* Na4BaP2 (R-3m): PET-OMat-S+D3(BJ) (machine-learned potential) lowest ω_opt(Γ) (< 0 if imaginary) 70.19 cm⁻¹